| compound | space group | case | measured | method | work function [eV] |
|---|---|---|---|---|---|
| tetragonal Ga2Ge2As(101) | I4_1/amd | - | - | r²SCAN | 4.9 |
| orthorhombic CaPd(101) | Cmcm | - | - | GGA-PBEsol | 3.0 |
| CaMg8Ag4 | I4/mmm | (310) surface | - | r²SCAN | 3.8 |
| orthorhombic HfSi2(111) | Fddd | - | HfSi2 (Cmcm): work function 4.51 eV (298 K) | r²SCAN | 4.4 |